DFT results

| compound | symmetry | case | functional | remark | migration energy E<sub>m</sub> for 3D diffusion of H_i [eV] |
|---|---|---|---|---|---|
| rhombohedral Fe<sub>5</sub>Cr(PO<sub>4</sub>)<sub>6</sub> | R3 | ion: H, by: interstitial, directions: 3 | r²SCAN+U (on a learned potential's structures, which DFT didn't relax again where its forces were small, with any size correction from that potential's own relaxations) | - | 0.962 |
| Ca2ZnWO6 | P21/c | - | r²SCAN (on a learned potential's structures, which DFT didn't relax again where its forces were small, with any size correction from that potential's own relaxations) | - | 0.504 |
| Ba3Fe2O6 | I4/mmm | - | r²SCAN+U (on a learned potential's structures, which DFT didn't relax again where its forces were small, with any size correction from that potential's own relaxations) | here with no correction for the supercell's size | 1.638 |
| beta-VO(SO<sub>4</sub>) | - | - | r²SCAN+U (on a learned potential's structures, which DFT didn't relax again where its forces were small, with any size correction from that potential's own relaxations) | here with no correction for the supercell's size | 0.97 |
| monoclinic SrGa<sub>4</sub>O<sub>7</sub> | C2/c | - | r²SCAN (on a learned potential's structures, which DFT didn't relax again where its forces were small, with any size correction from that potential's own relaxations) | here with no correction for the supercell's size | 1.103 |
| orthorhombic Sc<sub>2</sub>Co<sub>2</sub>Al | Immm | - | r²SCAN (on a learned potential's structures, which DFT didn't relax again where its forces were small, with any size correction from that potential's own relaxations) | - | 0.765 |
| rhombohedral ordered Ga<sub>0.5</sub>Al<sub>1.5</sub>O<sub>3</sub> | R-3 | - | r²SCAN (on a learned potential's structures, which DFT didn't relax again where its forces were small, with any size correction from that potential's own relaxations) | - | 1.073 |
| monoclinic La<sub>2</sub>ZnTiO<sub>6</sub> | P2<sub>1</sub>/c | - | r²SCAN (on a learned potential's structures, which DFT didn't relax again where its forces were small, with any size correction from that potential's own relaxations) | - | 0.439 |
| Ca2Ti3O8 | C2/m | ion: H, by: interstitial, directions: 3 | r²SCAN (on a learned potential's structures, which DFT didn't relax again where its forces were small, with any size correction from that potential's own relaxations) | - | 0.937 |
| scheelite SrWO<sub>4</sub> | - | - | r²SCAN (on a learned potential's structures, which DFT didn't relax again where its forces were small, with any size correction from that potential's own relaxations) | - | 0.48 |
| triclinic ordered Ga<sub>1.75</sub>Al<sub>0.25</sub>O<sub>3</sub> | P-1 | - | r²SCAN (on a learned potential's structures, which DFT didn't relax again where its forces were small, with any size correction from that potential's own relaxations) | - | 1.213 |
| tetragonal MgGaAlO<sub>4</sub> | P4<sub>1</sub>22 | - | r²SCAN (on a learned potential's structures, which DFT didn't relax again where its forces were small, with any size correction from that potential's own relaxations) | - | 0.257 |
| GdFe3(BO3)4 | P3121 | - | r²SCAN+U (on a learned potential's structures, which DFT didn't relax again where its forces were small, with any size correction from that potential's own relaxations) | - | 0.844 |
| B1 SrO | - | - | r²SCAN (on a learned potential's structures, which DFT didn't relax again where its forces were small, with any size correction from that potential's own relaxations) | - | 0.798 |
| inverse spinel Zn<sub>2</sub>SnO<sub>4</sub> | Imma | - | r²SCAN (on a learned potential's structures, which DFT didn't relax again where its forces were small, with any size correction from that potential's own relaxations) | - | 0.954 |
| Ba4ZrTi3O12 | I4mm | - | r²SCAN (on a learned potential's structures, which DFT didn't relax again where its forces were small, with any size correction from that potential's own relaxations) | - | 0.547 |